According to PBEsol ΔSCF on r²SCAN+rVV10 geometries, a surface Ni atom (bonded to 5 Si, and to Ga of the adsorbate; 0.1 Å below the adsorbate-free surface's top heavy atom) beside intact adsorbed GaMe3 on clean NiSi(010) slab (Miller indices referred to the Pnma cell with b shortest) (coverage 0.89 per nm²) (remark: its lab check passed, but had no case like this; the thin slab distorts; the surface is metastable, as it has a lower form; at best metastable, as a reacted form is lower) has a nickel 2p3/2 core-electron binding energy shift (ΔCEBE) from the same level in the substrate of -0.57 eV.
At the transition-state theory on HSE06-D3(BJ)//r²SCAN+rVV10 with a ωB97M-V cluster correction level, the etch step (*O)2(*S)SiF + CH3F(g) → (*O)2SiF2 + *S(CH3) (CH3F breaking the Si-S back bond; S in place of one of the site's O neighbours) on α-cristobalite SiO2(101) with 4.9 single silanols per nm² (1.63 nm² cell) (remark: r2SCAN+rVV10 missed its lab check on barriers) shows a log10 of the reaction rate per free site in s⁻¹ from the gas phase at 1 Torr and 25 °C of -28.2, a log10 of the reaction rate per free site in s⁻¹ from the gas phase at 1 Torr and 250 °C of -15.4, a log10 of the reaction rate per free site in s⁻¹ from the gas phase at 1 Torr and 600 °C of -8.4, a log10 of the rate constant in s⁻¹ for reaction from the adsorbed state at 25 °C of -24.3, a log10 of the rate constant in s⁻¹ for reaction from the adsorbed state at 250 °C of -9.3 and a log10 of the rate constant in s⁻¹ for reaction from the adsorbed state at 600 °C of -1.2.
At the r²SCAN+rVV10 level, Pt cluster with 6 atoms on Ru(0001) (unreacted with the surface) (remark: this method missed its lab check; a larger cell may hold a lower, longer shape) shows an energy of the heaped or upright form less the flat-lying form of 1.50 eV.
At the ωB97M-V without VV10//ωB97X-D3(BJ) level, gaseous ScI2(OH) (name: hydroxodiiodoscandium) shows a μ of 3.09 D.
At the ωB97M-V//ωB97X-D3(BJ) level, gaseous PF2 (name: phosphorus difluoride) shows a P 3p character of the orbital vacated on vertical ionization of 82 %, a F 2p character of the orbital vacated on vertical ionization of 16 % and an rms radius of the hole orbital for vertical ionization of 1.4 Å.
At the LAK on r²SCAN geometries level, a Ga atom (bonded to 4 O; 3.75 Å from the defect) at an O vacancy (charge +2; the missing O was bonded to 1 In and 3 Zn; nearest metals Zn at 2.2 Å, In at 2.2 Å, Zn at 2.4 Å, Zn at 2.5 Å and Zn at 3.3 Å) in amorphous InGaZnO4 (remark: such values missed their lab check; a learned potential made the glass) shows a ⁷¹Ga C_Q of -7.6 MHz.
According to ωB97M-V/SMD//B3LYP-D4, the third transition state in the aqueous cleavage of the In-O bond of In(OH)2(H2O)-OIn(OH)2(H2O) (a cluster model of In2O3) by HO2⁻ (keeping its O-O bond) (3 further explicit waters, etchant at 1 mol/L, a path on which the metal first binds the new group; at this point: In-O breaks) has a Wiberg bond order between the central In and the leaving O of 0.07, an IAO charge on the central In atom of 1.58 e and an IAO charge on the leaving O of -0.92 e.
At the HSE06-D3(BJ)//r²SCAN+rVV10 level, the reaction SiH2Cl2(g) → SiH2Cl* + Cl* (dissociative adsorption; SiH2Cl goes to the Si rest atom and Cl to the Si adatom) at an adatom and the nearest rest atom (bare Si and bare Si) on unpassivated Si(111)-2×2 surface with silicon adatoms (1.54 nm² cell) (remark: not checked against measurements) shows an E_ads of the unreacted molecule (negative = bound) of -0.52 eV and an energy change on going from the separated reactants to the product of -2.40 eV.
At the scalar-relativistic r²SCAN level, the isolated neutral As–Sr diatomic system (lowest electronic state found, positive if the Sr end is positive) shows an electric dipole moment μ(r = 2.2 Å) of 8.12 D and an electric dipole moment μ(r = 2.4 Å) of 6.90 D.
At the r²SCAN+rVV10 level, SiMe3Cl adsorbed on hydroxylated monoclinic HfO2(001), with 7.6 bridging OH per nm² (coverage 0.95 per nm², intact) (remark: not checked against measurements; at best metastable, as a reacted form is lower in r2SCAN+rVV10) shows an E_ads (negative for stable adsorption) of -0.66 eV.
According to RPBE//r²SCAN+rVV10, aniline adsorbed on clean (111) surface of rhodium (0.99 nm² cell) (remark: not checked against measurements; its electronic state is in doubt; r2SCAN+rVV10's magnetism here may be an artefact) has an E_ads of the molecule (negative = bound) of -0.69 eV.
At the harmonic transition-state theory on RPBE//rev-vdW-DF2 level, the surface reaction cyclo[C(CHCH)CHCHCHCH](ads) → cyclo[C(CHCH)CCHCHCH](ads) + H(ads) on Ir(211) shows a log10 k_f(200 °C) in s⁻¹ of 2.0, a log10 k_f(300 °C) in s⁻¹ of 4.0, a log10 k_f(400 °C) in s⁻¹ of 5.4 and a log10 of the reverse reaction rate per site in s⁻¹ at unit coverages and 300 °C of 4.0.
At the LAK on r²SCAN geometries level, a Ga atom (neighbours O at 1.83, 1.85, 1.87 and 1.94 Å; nearest metal Zn at 2.78 Å; 4.77 Å from the defect) at an O vacancy (charge +1; the missing O was bonded to 1 Ga and 2 Zn; nearest metals Zn at 1.6 Å, Ga at 2.0 Å, Zn at 2.2 Å, Ga at 3.2 Å and In at 3.6 Å) in a-InGaZnO (In:Ga:Zn = 1:4:1) (remark: a learned potential made the glass; this form is never the stable one in HSE06) shows a s-projected atomic spin population (PAW sphere) of 0.002 electrons, an on-site p spin magnetisation within the PAW radius of 0.003 electrons and a d spin density integrated over the atom's PAW sphere of 0.001 electrons.
According to optB88-vdW//r²SCAN+rVV10, the reaction Mo(C6H6)2 → Mo(C6H6)* + C6H6 at a full inhibitor layer of aniline (bound by aniline + OH* → C6H6N* + H2O; 4.5 per nm²) on amorphous Al2O3 with 7.2 OH per nm² (1.11 nm² cell) (remark: not checked against measurements; a structure isn't fully relaxed; a surface atom is drawn up, over an unknown barrier; from a constrained structure, not a true saddle; one patch of a glass that a learned potential made; the slab has a lower form) has an E_TS − E(separated reactants) of 8.86 eV, a ΔE‡ (from the adsorbed state) of 9.58 eV and an increase in TS energy caused by the inhibitor, relative to the uninhibited surface, each at its best site of 8.24 eV.
At the a mean-field microkinetic model on optB88-vdW//rev-vdW-DF2 (worse than guessing on published processes) level, thermal ALD of Mo on Mo(111) from MoCl4, then N2H4 (doses: 10 Pa for 2 s then 100 Pa for 10 s, with 5 s purges) (remark: this model missed its lab check; saturation is unsure, as dense layers rebuild the surface; self-limited growth) shows a net growth per cycle (GPC) of Mo at 400 °C of 0.53 atoms/nm².
At the DD-PBE0 on HSE06 geometries level, a vacancy–Mg defect pair (V(C)–Mg(Si)) in 4H-CSi (4H polytype, charge +1, spin 1/2, on the hexagonal site of Si and the quasi-cubic site of C, about C1 symmetry, nucleus: Mg with 3 C at 2.08 to 2.21 Å, part of the defect, 2.21 Å from the atom with the most spin) (remark: the isotropic part lacks core polarization) shows an isotropic hyperfine constant a(²⁵Mg) of 8.16 MHz and a ²⁵Mg axial hyperfine parameter b (A∥ = a + 2b) of -3.25 MHz.